First-principles data

bare NiSi(010), in the setting Pnma, whose b is the shortest axis, surface Ni atom (bonded to 4 Si, and to Cl of the adsorbate; 0.2 Å above the adsorbate-free surface's top heavy atom) beside intact adsorbed TiCl4, coverage 0.89 per nm²; r2SCAN on r2SCAN+rVV10 geometries (remark: the thin slab distorts; the surface is metastable, as it has a lower form; may be in another magnetic state; at best metastable, as a reacted form is lower); Bader effective charge of nickel in the ground state -0.34 e; Bader atomic charge q(Ni) in the core-hole final state, hole charge counted 0.03 e